First-principles data

According to PET-MAD-S 1.6 (machine-learned potential), rock-salt HfC in Fm-3m (+1.12% shear strain between [001] and [110]) (remark: without LO-TO splitting) has a highest phonon wavenumber at q = 0 (without LO–TO splitting) of 417 cm-1. At the HSE06 level, RbMnSb in P4/nmm (on the lattice of CsMnSb) shows a calculated energy gap of 1.45 eV. According to SCAN, B2NP in P-6m2 (remark: doubtful: it includes the strain energy of another functional's geometry) has an E_form of 0.07 eV/atom. According to PBEsol, HgMgSe2 in P3m1 (P3m1 order with 12% unlike pairs) has a ΔE vs. P63mc order of -6.482 meV atom⁻¹. At the WC level, Ga3Al2N2Sb3 in Cm shows a calculated energy gap of 0.00 eV. At the PET-OMAD-S (machine-learned potential) level, a sheet of InSb3S6 shows an E_form of -0.33 eV/atom. According to PBE, PdPtCo2O4 in P2/m (+1.5% biaxial strain in the (010) plane) has a first-shell Pd bond distance (max.) of 2.050 Å and an out-of-plane strain ε_⊥ for the (010) orientation of -1.159 %. According to PBE, TiSiP2O in Cc (remark: doubtful: the gap is so narrow that the bands may be inverted) has an effective mass of electrons of 0.42 m_0.